Rh (Fm-3m), Ru-O pair (Ru on Rh's site and interstitial O), 108-site supercell; RPBE on rescaled r²SCAN geometries (remark: not checked against measurements; only an order of magnitude, with no vibrational entropy); log10 of the equilibrium pairing constant (the pairs' concentration over the product of the lone atoms', all per host atom, in dilute solution at 100 °C): 2.5; log10 of the equilibrium pairing constant (the pairs' concentration over the product of the lone atoms', all per host atom, in dilute solution at 400 °C): 1.8